Calculated properties

ordered Cd$_{0.5}$Hg$_{0.5}$Te (#160) by PET-OMAD-S (machine-learned potential) => mean atomic volume 34.4 A^3/atom